* the aqueous cleavage of the Si-H bond of Si(SiH3)(OH)2-H (a cluster model of silicon) by HF, 3 further explicit waters, etchant at 1 mol/L, associative path: ωB97M-V/SMD//B3LYP-D4 (remark: this method missed its lab check) gas-phase electronic part of the Gibbs energy barrier at 25 °C -13.2 kJ/mol, continuum solvation part of the Gibbs energy barrier at 25 °C 21.7 kJ/mol, zero-point part of the Gibbs energy barrier at 25 °C 4.4 kJ/mol, thermal enthalpy part of the Gibbs energy barrier at 25 °C -2.3 kJ/mol, entropic (-TΔS) part of the Gibbs energy barrier at 25 °C 53.8 kJ/mol
* the aqueous oxidation of the Si-Si bond of Si(SiH3)2(OH)-SiH3 (a cluster model of silicon) by HOCl, 3 further explicit waters, etchant at 1 mol/L, one-step oxidation: ωB97M-V/SMD//B3LYP-D4 (remark: this method missed its lab check) gas-phase electronic part of the Gibbs energy barrier at 25 °C 67.3 kJ/mol, continuum solvation part of the Gibbs energy barrier at 25 °C -42.7 kJ/mol, zero-point part of the Gibbs energy barrier at 25 °C -3.6 kJ/mol, thermal enthalpy part of the Gibbs energy barrier at 25 °C -1.5 kJ/mol, entropic (-TΔS) part of the Gibbs energy barrier at 25 °C 56.7 kJ/mol
* hafnium–oxygen bond rupture by H2O2 in water, with the oxygen–oxygen bond preserved, for the HfF3–OSi(OH)3 cluster representing hafnium silicate, plus 3 explicit H2O, etchant conc. 1 M, route beginning with attachment of the incoming group to the metal: ωB97M-V/SMD//B3LYP-D4 (remark: this method missed its lab check; the metal has fewer neighbors than in many solids, so may react far more easily than its film; the metal may hold too few waters; ωB97M-V's barriers on metals are below measured ones; forms with a further bridge, which can be much lower, were left out) gas-phase electronic part of the Gibbs energy barrier at 25 °C 15.8 kJ/mol, continuum solvation part of the Gibbs energy barrier at 25 °C 38.1 kJ/mol, zero-point part of the Gibbs energy barrier at 25 °C 1.1 kJ/mol, thermal enthalpy part of the Gibbs energy barrier at 25 °C -4.4 kJ/mol, entropic (-TΔS) part of the Gibbs energy barrier at 25 °C 9.7 kJ/mol
* cleavage of the Sc–O bond by aqueous HF2⁻ in the Sc(OH)F(H2O)-OSc(OH)2(H2O) cluster model of Sc2O3, plus 3 explicit H2O, etchant conc. 1 M, route beginning with attachment of the incoming group to the metal: ωB97M-V/SMD//B3LYP-D4 (remark: this method missed its lab check; the metal has fewer neighbors than in many solids, so may react far more easily than its film; the metal may hold too few waters; ωB97M-V's barriers on metals are below measured ones; forms with a further bridge, which can be much lower, were left out) gas-phase electronic part of the Gibbs energy barrier at 25 °C -42.0 kJ/mol, continuum solvation part of the Gibbs energy barrier at 25 °C 96.0 kJ/mol, zero-point part of the Gibbs energy barrier at 25 °C -1.4 kJ/mol, thermal enthalpy part of the Gibbs energy barrier at 25 °C -3.3 kJ/mol, entropic (-TΔS) part of the Gibbs energy barrier at 25 °C 6.5 kJ/mol